{"formula": "Cd₂ZnS₂Se", "sg": "Imm2", "case": "(010) slab, 18.2 Å thick", "xc": "DFT-PBEsol", "surface energy [J m-2]": 0.44}
{"formula": "Fe (iron)", "sg": "Fm3̄m", "xc": "MEAM (force field)", "Voigt–Reuss–Hill shear modulus [GPa]": 42.90, "VRH Young's modulus [GPa]": 118.8, "elastic stiffness coefficient c11 [GPa]": 193.4, "elastic stiffness coefficient c12 [GPa]": 162.0, "elastic stiffness coefficient c44 [GPa]": 81.80, "Poisson's ratio (Hill)": 0.385, "measured": "Fe (Im-3m): shear modulus = 80.26 GPa (298 K); Fe (bcc, Im-3m): Young's modulus = 197 GPa; Fe (α, bcc, Im-3m): Poisson's ratio = 0.28"}
{"formula": "Cu₆In₃Al₂GaO₁₂", "sg": "P3̄1m", "xc": "BLYP", "remark": "doubtful", "hole effective mass m_h* harmonically averaged over directions [m₀]": 3.661}
{"formula": "GeSc2SeTe2S", "sg": "Imm2", "xc": "DFT-PBEsol", "remark": "doubtful: the cell and its end members may not have kept one structure", "mixing energy relative to GeSc₂SeTe₃ and GeSc₂SeS₃ in the Imm2 structure [meV atom⁻¹]": 39.20}
{"formula": "2H-SnS2", "sg": "P-3m1", "case": "sheet, 1 layer", "xc": "PBEsol+D3(BJ)", "electron effective mass [m₀]": 0.36}
{"formula": "CaAl2Ge2", "sg": "P-3m1", "case": "Ga substituting for Al, 1 in 12", "xc": "DFT-PBE", "lattice parameter a [angstrom]": 4.219, "unit-cell edge length c [angstrom]": 7.165, "mean dopant–neighbour distance over the 4 closest atoms [angstrom]": 2.602, "volumetric strain based on volume per atom [%]": 0.181}
{"formula": "ceria (cerium dioxide)", "sg": "Fm3̄m", "case": "(111) slab, 9.5 Å thick", "xc": "DFT-PBE", "surface energy [J m-2]": 0.67, "measured": "CeO2 (Fm-3m): mean surface energy = 1.16 J/m² (surface enthalpy, anhydrous surface, averaged over facets, calorimetry on nanoparticles)"}
{"formula": "Sr₂HfO₄ (strontium hafnium oxide)", "sg": "Pbam", "case": "(010) slab, 15.5 Å thick", "xc": "PET-OMAD-S (machine-learned potential)", "surface energy [J m-2]": 1.21}
{"formula": "marcasite-type ruthenium diarsenide", "sg": "Pnnm", "case": "(100) slab, 8.2 Å thick", "xc": "DFT-r2SCAN", "work function Φ [eV]": 4.90}
{"formula": "wurtzite gallium(III) nitride", "sg": "P6₃mc", "case": "point defect V_{N}×, N-rich limit, 36-atom supercell", "xc": "DFT-PBEsol", "E_form [eV]": 3.94}
{"formula": "SnSiO4", "sg": "Pmn21", "case": "(100) surface, 8.9 Å film", "xc": "PET-OMAD-S+D3(BJ) (machine-learned potential)", "surface energy [J m-2]": 1.73}
{"formula": "SnSiGe₂", "sg": "Pm", "case": "point defect V_{Sn}× (site 1 of 3), relative to the pure elements, supercell of 24 atoms", "xc": "DFT-r2SCAN", "E_form [eV]": 2.48}
{"formula": "Ga3Al2Sb5", "sg": "I-4m2", "xc": "DFT (LDA)", "calculated largest spacing between adjacent energy levels near the Fermi level [eV]": 0.503, "calculated energy separation between the highest filled and lowest empty states [eV]": 0.503, "measured": "Al0.4Ga0.6Sb (alloy, F-43m): band gap = 1.16 eV (300 K, cast ingot, p-type 8.6e17 to 2.8e18 cm-3, optical)"}
{"formula": "Al", "case": "(11-20) film, about 10 Å thick, with Sc for the outermost Al", "xc": "RPBE", "work function Φ [eV]": 3.28}
{"formula": "SiO2", "sg": "I-4", "case": "(110) surface, 18.8 Å film", "xc": "HSE06@PBE", "ionization potential [eV]": 9.50, "measured": "SiO2 (amorphous): ionisation energy = 9.4 eV"}
{"formula": "Y₂Sc₂InN₅ (yttrium scandium indium nitride)", "sg": "I4/mmm", "case": "(110) slab, 7.1 Å thick", "xc": "DFT (LDA)", "ionization potential [eV]": 3.83}
{"formula": "gamma-tellurium dioxide", "sg": "P2₁2₁2₁", "case": "(010) slab, 10.2 Å thick", "xc": "DFT-PBE", "surface energy [J m-2]": 0.28}
{"formula": "Ge₂Si₃", "sg": "C2/m", "case": "(001) slab, 10.6 Å slab, dangling bonds saturated with H", "xc": "HSE06@PBE", "calculated bandgap [eV]": 1.92}
{"formula": "ZrTiSi₂ (zirconium titanium silicide)", "sg": "Pmc2₁", "case": "(010) slab, 15.4 Å thick", "xc": "DFT-r2SCAN", "surface energy [J m-2]": 2.41}
{"formula": "PbSiGe₂", "sg": "Pmm2", "xc": "LAK", "N(E) within ~0.4 eV of E_F [states/eV per atom]": 0.045}
{"formula": "HfSiC₂", "sg": "R3m", "case": "(112̄0) slab, 6.6 Å thick", "xc": "DFT (LDA)", "calculated bandgap [eV]": 0.72}
{"formula": "4H-germanium", "case": "point defect Al_{Ge} (site 2 of 2), 1 out of 32", "xc": "DFT (LDA)", "calculated energy separation between the highest filled and lowest empty states [eV]": 0.000}
{"formula": "intermetallic Ti₂Ag", "sg": "I4/mmm", "case": "(001) slab, 5.9 Å thick", "xc": "PBE+rVV10L", "N(E) within ~0.2 eV of E_F [states/eV per atom]": 2.095}
{"formula": "ScTaRu₂Si₂ (scandium tantalum ruthenium silicide)", "sg": "Pmn2₁", "xc": "DFT-PBE", "lattice parameter a [angstrom]": 4.010, "b-axis lattice constant [angstrom]": 6.304, "unit-cell edge length c [angstrom]": 7.296}
{"formula": "La₂Co₂O₃Se₂", "sg": "I4/mmm", "case": "(100) slab, 4.0 Å thick", "xc": "DFT-PBEsol", "remark": "not the ground state", "surface energy [J m-2]": 0.73}
{"formula": "brookite (titania)", "xc": "HSEsol", "calculated lowest direct bandgap [eV]": 3.749, "measured": "band gap = 3.2 eV (brookite, approximate)"}
{"formula": "intermetallic Ti₃Pb", "sg": "P6₃/mmc", "case": "(0001) slab, 4.7 Å thick", "xc": "DFT (LDA)", "work function Φ [eV]": 4.01}
{"formula": "ZrSnSe4", "sg": "P2/m", "case": "sheet, 2 layers", "xc": "DFT-PBE", "N(E) within ~0.2 eV of E_F [states/eV per atom]": 0.241}
{"formula": "HfTaSi2", "sg": "R-3m", "case": "neutral Hf vacancy, 28-atom cell, from the pure elements", "xc": "DFT-PBE", "remark": "doubtful: it includes the strain energy of another functional's geometry", "E_form [eV]": 2.10}
{"formula": "intermetallic PdNiIn₃", "sg": "P3m1", "xc": "PET-OMat-S (machine-learned potential)", "formation energy [eV/atom]": -0.30}
{"formula": "In₂Se₅ (indium selenide)", "case": "2D sheet", "xc": "AM05", "ionization potential [eV]": 5.36}
{"formula": "Y3ScCu4", "sg": "Im-3m", "case": "Ca substituting for Sc, 1 in 4", "xc": "DFT-PBE", "lattice parameter a [angstrom]": 6.894, "mean dopant–neighbour distance over the 8 closest atoms [angstrom]": 3.157, "volumetric strain based on volume per atom [%]": 1.454}